Computed values

DFT-PBEsol gives tetragonal Rb4OBrI (I4mm) a Voigt–Reuss–Hill shear modulus of 6.35 GPa, an E_VRH of 16.47 GPa, an elastic stiffness coefficient c11 of 30.22 GPa, an elastic stiffness coefficient c12 of 4.40 GPa and an elastic stiffness coefficient c13 of 6.39 GPa.
DFT-HSE06 gives orthorhombic Li5CdCu4 (Cmmm) a softest optical mode frequency at q = 0 (negative if unstable) of 54.57 cm^-1.
DFT-r2SCAN gives rhombohedral TlNbO3 (R3m) (remark: without LO-TO splitting) a highest Γ-point phonon frequency of 609 cm^-1.
DFT-r2SCAN gives rhombohedral CdCo3O4 (R-3m) (remark: not the ground state; doubtful: the run may have ended in a false, metastable or unconverged electronic or spin state) a softest optical mode frequency at q = 0 (negative if unstable) of -405.4 cm^-1.
PET-OMat-S (machine-learned potential) predicts that RbSnInBr4Cl2 (C2) (-1.6% biaxial strain in the (001) plane) has a strain energy of 1.583 meV/atom and a direction-averaged in-plane stress σip (positive for tension) of -0.406 GPa.
r2SCAN+D3(BJ)-ATM gives monoclinic Zn2Sn2GeO8 (C2) (remark: doubtful: it includes the strain energy of another functional's geometry) an alloy formation enthalpy from the C2/m parent compounds Zn2Ge3O8 and Zn2Sn3O8 of 17.17 meV/atom.
PET-OMAD-S (machine-learned potential) gives tetragonal NiCu4 (I4/m) (remark: without LO-TO splitting) a highest Γ-point phonon frequency of 242 cm^-1.
DFT-r2SCAN gives rhombohedral Mg2CdZn2O5 (R3m) an average volume per atom of 12.6 Å3/atom.